DFT results

r²SCAN+rVV10 predicts that initially bare diamond(100), with symmetric dimers (2×1), after adsorbing 7.9 HF per nm² (lateral cell area of 1.01 nm²) (remark: from a provisional projection; r2SCAN+rVV10's magnetism here may be an artefact) has a mean F-C ICOHP (added F bonded to 1 C) of -11.76 eV and a mean F-C bond order ICOBI (added F bonded to 1 C) of 0.87.